Calculated properties

Compound & Symmetry & Functional & B$_0$ [GPa] \\
\hline
ordered YSc$_{0.5}$Ga$_{0.5}$N$_2$ & C2/m, no. 12 & MACE-MPA-0+D3(BJ) (machine-learned potential) & 169 \\